C20H14MnO10 (space group P-1) | r2SCAN+rVV10 | volume magnetization μ_0M 0.14 T
YbNi4Tl (space group F-43m) | r²SCAN | volume magnetization μ_0M 0.12 T | P(E_F) -45 %
Eu2NiPdGa4 (space group Amm2) | r²SCAN | volume magnetization μ_0M 1.05 T | P(E_F) 43 %
Mn9Fe4Ga11 (space group Cmmm) | r²SCAN | volume magnetization μ_0M 0.13 T | P(E_F) -3 %
ZrTi2Rh3 (space group P4/mmm) | r²SCAN | volume magnetization μ_0M 0.022 T | P(E_F) -4 %
La3Cu2Zn2Si4 (space group Immm) | r²SCAN | volume magnetization μ_0M 0.026 T | P(E_F) 2 %
Ni7Pt4Ge (space group Cm) | r²SCAN | volume magnetization μ_0M 0.44 T | P(E_F) -52 %
Zn2V4O9 (space group P-1) | r2SCAN+U | volume magnetization μ_0M 0.46 T
CeAsO3 (space group P21/c) | r2SCAN+U | volume magnetization μ_0M 0.16 T
VMnRhIr (space group Pmmm) | r²SCAN | volume magnetization μ_0M 0.46 T | P(E_F) -31 %
Ba2LaIr (space group R3m) | r²SCAN | volume magnetization μ_0M 0.010 T | P(E_F) 2 %
Ti5Co6In (space group Cmmm) | r²SCAN | volume magnetization μ_0M 0.36 T | P(E_F) 96 %
Ti6Co5Cu (space group Immm) | r²SCAN | volume magnetization μ_0M 0.25 T | P(E_F) 39 %
CuCoV2O7 (space group P1) | r2SCAN+U | volume magnetization μ_0M 0.18 T
K3Ra2UO6 (space group C2/m) | r2SCAN+U | volume magnetization μ_0M 0.048 T
Fe2Co (space group P4/mmm) | r²SCAN | volume magnetization μ_0M 2.49 T | P(E_F) -29 %; vs experiment: Fe2Co (phase not stated): saturation magnetisation = 2.43 T (298 K, saturation induction, approximate composition)
MnNi4Ga3 (space group R-3m) | r²SCAN | volume magnetization μ_0M 0.56 T | P(E_F) -25 %
Tl2WF7 (space group Cc) | r2SCAN+U | volume magnetization μ_0M 0.069 T
CaMgPuN3 (space group P21/m) | r²SCAN | volume magnetization μ_0M 0.44 T | P(E_F) 100 %
NbW2Te2Se4 (space group P3m1) | r2SCAN+rVV10 | volume magnetization μ_0M 0.048 T | P(E_F) 17 %
Co2Ni8Ir (space group C2/m) | r²SCAN | volume magnetization μ_0M 1.01 T | P(E_F) -68 %
Y12Ru3In2 (space group I4/mmm) | r²SCAN | volume magnetization μ_0M 0.032 T | P(E_F) 18 %
Cs2UF6 (space group Immm) | r2SCAN+U | volume magnetization μ_0M 0.12 T
Cs3VBr6 (space group R-3c) | r2SCAN+U+rVV10 | volume magnetization μ_0M 0.058 T
K2NaPuF8 (space group I4/mmm) | r²SCAN | volume magnetization μ_0M 0.19 T
Sc11Ni4In9 (space group Cmmm) | r²SCAN | volume magnetization μ_0M 0.018 T | P(E_F) -6 %
Ti4Mn3Co (space group P4/mmm) | r²SCAN | volume magnetization μ_0M 0.18 T | P(E_F) -65 %
Zr3Mn2 (space group C2/c) | r²SCAN | volume magnetization μ_0M 0.56 T | P(E_F) -5 %
CeU4O10 (space group I4/mmm) | r2SCAN+U | volume magnetization μ_0M 0.46 T | P(E_F) 100 %
Ag3GeBr2F6 (space group C2/m) | r²SCAN | volume magnetization μ_0M 0.043 T | P(E_F) -49 %
Mn(SO4)2·2H2O (space group P-1) | r2SCAN+U+rVV10 | volume magnetization μ_0M 0.21 T
Y5NiSe4 (space group I4/m) | r²SCAN | volume magnetization μ_0M 0.042 T | P(E_F) -53 %